DFT results

Si(100)-(2×1) passivated with one H per dimer atom (two per dimer), etch step (*Si)Si(OH)3 + HF(g) → *SiH + SiF(OH)3(g) (HF breaking the last Si-Si back bond; once the site has reacted with 2 H2O), 1.18 nm² cell
functional: r2SCAN+rVV10
remark: not checked against measurements
adsorption energy before reaction (negative if bound): -0.50 eV
reaction energy (from the separated reactants to the separated products): -1.55 eV
reaction energy (from the separated reactants to the adsorbed products, before desorption): -1.98 eV
desorption energy of the gaseous product: 0.43 eV